Simulation summary

* NaSrAlH6 (space group F-43m): hybrid DFT (HSE06) calculated smallest direct gap 3.624 eV